* Ni3ZnB2 (space group C2/m, #12), (001) surface plane, slab: large: r2SCAN energy of hydrogen adsorption with the regularized-restored SCAN (r²SCAN) functional -0.23 eV, energy of sulfur adsorption with the regularized-restored SCAN (r²SCAN) functional -1.65 eV, hydrogen adsorption energy minus sulfur adsorption energy with the r2SCAN meta-GGA functional 1.42 eV
* In32GeBi30Te (space group P-43m, #215), (110) surface plane: r2SCAN energy of hydrogen adsorption with the regularized-restored SCAN (r²SCAN) functional 0.59 eV, energy of chlorine adsorption with the regularized-restored SCAN (r²SCAN) functional -0.80 eV, hydrogen adsorption energy minus chlorine adsorption energy with the r2SCAN meta-GGA functional 1.39 eV
* MgZrSb2 (space group R-3m), (10-14) surface, slab: large: r2SCAN energy of hydrogen adsorption with the regularized-restored SCAN (r²SCAN) functional 0.46 eV, CO adsorption energy (r2SCAN) -0.96 eV, r²SCAN adsorption energy difference ΔE_H − ΔE_CO 1.42 eV
* Cs2NiPd29S4 (space group P1, #1), (001) surface plane: r2SCAN energy of hydrogen adsorption with the regularized-restored SCAN (r²SCAN) functional -0.16 eV
* MnFe2B3 (space group Cmcm), (010) surface, slab: large: r2SCAN energy of hydrogen adsorption with the regularized-restored SCAN (r²SCAN) functional -0.11 eV
* CrNb5AsTe7 (space group Pm, #6), (10-1) surface plane, slab: large: r2SCAN energy of hydrogen adsorption with the regularized-restored SCAN (r²SCAN) functional -0.47 eV, energy of nitrogen adsorption with the regularized-restored SCAN (r²SCAN) functional -0.24 eV, hydrogen adsorption energy minus nitrogen adsorption energy with the r2SCAN meta-GGA functional -0.23 eV
* Mg3Pd20Si6 (space group Fm-3m, #225), (111) surface plane: r2SCAN energy of hydrogen adsorption with the regularized-restored SCAN (r²SCAN) functional -0.35 eV
* Nb3Cu2Bi2 (space group I4/mmm, #139), (001) surface plane, slab: large: r2SCAN energy of hydrogen adsorption with the regularized-restored SCAN (r²SCAN) functional 0.94 eV
* W2Ni15AlSb2 (space group R-3m, #166), (0001) surface plane, slab: large: r2SCAN energy of hydrogen adsorption with the regularized-restored SCAN (r²SCAN) functional -0.49 eV, energy of chlorine adsorption with the regularized-restored SCAN (r²SCAN) functional -1.06 eV, hydrogen adsorption energy minus chlorine adsorption energy with the r2SCAN meta-GGA functional 0.57 eV
* NiPd7 (space group Fm-3m, #225), (111) surface plane: r2SCAN energy of hydrogen adsorption with the regularized-restored SCAN (r²SCAN) functional -0.64 eV, energy of sulfur adsorption with the regularized-restored SCAN (r²SCAN) functional -1.83 eV, hydrogen adsorption energy minus sulfur adsorption energy with the r2SCAN meta-GGA functional 1.18 eV
* ScCu4Au (space group F-43m): r2SCAN energy of hydrogen adsorption with the regularized-restored SCAN (r²SCAN) functional -0.49 eV
* Ti3Hg2B4 (space group Immm, #71), (001) surface plane, slab: large: r2SCAN energy of hydrogen adsorption with the regularized-restored SCAN (r²SCAN) functional 0.26 eV
* copper(I) oxide (space group I4_1/amd, #141), (001) surface plane, slab: large: r2SCAN energy of hydrogen adsorption with the regularized-restored SCAN (r²SCAN) functional 0.59 eV
* Cu5Sn4 (space group Imm2, #44), (011) surface plane, slab: large: r2SCAN energy of hydrogen adsorption with the regularized-restored SCAN (r²SCAN) functional -0.15 eV, CO adsorption energy (r2SCAN) -1.26 eV, r²SCAN adsorption energy difference ΔE_H − ΔE_CO 1.11 eV
* CsHf8Ti16C16S12 (space group P-6m2), (0001) surface, slab: large: r2SCAN energy of hydrogen adsorption with the regularized-restored SCAN (r²SCAN) functional -0.02 eV, OH adsorption energy (r2SCAN) 1.08 eV, r²SCAN adsorption energy difference ΔE_H − ΔE_OH -1.10 eV
* Pd2PtB (space group C2/c, #15): r2SCAN energy of hydrogen adsorption with the regularized-restored SCAN (r²SCAN) functional -0.47 eV, energy of sulfur adsorption with the regularized-restored SCAN (r²SCAN) functional -1.47 eV, hydrogen adsorption energy minus sulfur adsorption energy with the r2SCAN meta-GGA functional 1.00 eV
* Pt4In3Ga (space group P21/m), slab: large: r2SCAN energy of hydrogen adsorption with the regularized-restored SCAN (r²SCAN) functional -0.39 eV, energy of sulfur adsorption with the regularized-restored SCAN (r²SCAN) functional -0.17 eV, hydrogen adsorption energy minus sulfur adsorption energy with the r2SCAN meta-GGA functional -0.22 eV
* BaSrGe (space group Pnma, #62), (001) surface plane: r2SCAN energy of hydrogen adsorption with the regularized-restored SCAN (r²SCAN) functional -0.33 eV, NH2 adsorption energy (r2SCAN) -0.95 eV, r²SCAN adsorption energy difference ΔE_H − ΔE_NH2 0.62 eV
* W2Ni3Si (space group R-3m, #166), (10-11) surface plane, slab: large: r2SCAN energy of hydrogen adsorption with the regularized-restored SCAN (r²SCAN) functional -0.88 eV, energy of nitrogen adsorption with the regularized-restored SCAN (r²SCAN) functional -1.78 eV, hydrogen adsorption energy minus nitrogen adsorption energy with the r2SCAN meta-GGA functional 0.90 eV
* Ni3Ga2Al (space group P-3m1, #164), slab: large: r2SCAN energy of hydrogen adsorption with the regularized-restored SCAN (r²SCAN) functional -0.42 eV
* CrSn6Ge6Te13 (space group R3, #146), (31-42) surface plane: r2SCAN energy of hydrogen adsorption with the regularized-restored SCAN (r²SCAN) functional 0.34 eV, CO adsorption energy (r2SCAN) -0.77 eV, r²SCAN adsorption energy difference ΔE_H − ΔE_CO 1.10 eV
* Sc7TiAs8 (space group Fm-3m), (100) surface: r2SCAN energy of hydrogen adsorption with the regularized-restored SCAN (r²SCAN) functional 0.53 eV
* ScTiN2 (space group P4/nmm, #129), (001) surface plane, slab: large: r2SCAN energy of hydrogen adsorption with the regularized-restored SCAN (r²SCAN) functional 0.35 eV
* Co4Ni3Sn7 (space group P6/mmm, #191), (0001) surface plane, slab: large: r2SCAN energy of hydrogen adsorption with the regularized-restored SCAN (r²SCAN) functional -0.68 eV, energy of sulfur adsorption with the regularized-restored SCAN (r²SCAN) functional -1.44 eV, hydrogen adsorption energy minus sulfur adsorption energy with the r2SCAN meta-GGA functional 0.76 eV
* Ti3Ga2N2 (space group P6_3/mmc, #194), (0001) surface plane, slab: large: r2SCAN energy of hydrogen adsorption with the regularized-restored SCAN (r²SCAN) functional -0.52 eV
* Ti2CN (space group P4/nmm, #129), (001) surface plane, slab: large: r2SCAN energy of hydrogen adsorption with the regularized-restored SCAN (r²SCAN) functional 0.59 eV
* Li2Au3 (space group P4/m, #83), (121) surface plane, slab: large: r2SCAN energy of hydrogen adsorption with the regularized-restored SCAN (r²SCAN) functional -0.04 eV, energy of sulfur adsorption with the regularized-restored SCAN (r²SCAN) functional -0.89 eV, hydrogen adsorption energy minus sulfur adsorption energy with the r2SCAN meta-GGA functional 0.85 eV
* RbBaTa2Nb3O9 (space group P4mm, #99), (001) surface plane: r2SCAN energy of hydrogen adsorption with the regularized-restored SCAN (r²SCAN) functional 0.12 eV, energy of sulfur adsorption with the regularized-restored SCAN (r²SCAN) functional -1.02 eV, hydrogen adsorption energy minus sulfur adsorption energy with the r2SCAN meta-GGA functional 1.14 eV
* PdPtBi2Sb2 (space group P2_1, #4), (100) surface plane, slab: large: r2SCAN energy of hydrogen adsorption with the regularized-restored SCAN (r²SCAN) functional 0.03 eV, OOH adsorption energy (r2SCAN) 3.89 eV, r²SCAN adsorption energy difference ΔE_H − ΔE_OOH -3.86 eV
* manganese monogermanide (space group P6_3/mmc, #194), (10-10) surface plane, slab: large: r2SCAN energy of hydrogen adsorption with the regularized-restored SCAN (r²SCAN) functional -0.18 eV, CO adsorption energy (r2SCAN) -0.92 eV, r²SCAN adsorption energy difference ΔE_H − ΔE_CO 0.75 eV
* FeCoSi2 (space group P2_1, #4), (100) surface plane: r2SCAN energy of hydrogen adsorption with the regularized-restored SCAN (r²SCAN) functional -0.34 eV
* Ni6Cu3InGa2 (space group P-3m1), (0001) surface, slab: large: r2SCAN energy of hydrogen adsorption with the regularized-restored SCAN (r²SCAN) functional -0.33 eV